Calculated properties

- Co5MoRuW (C2): PET-OMat-S (machine-learned potential) average volume per atom 12.0 Å^3/atom
- half-Heusler AsCoTi: PET-OMat-S (machine-learned potential) shear modulus (VRH average) 80.92 GPa, Hill-averaged Young's modulus 206.8 GPa, C11 254.9 GPa, C12 105.0 GPa, C44 85.18 GPa, ν_H 0.278